{"formula": "cesium platinum sulfide CsPt2S3", "sg": "R-3m", "xc": "r²SCAN", "volume [Å³ per atom]": 26}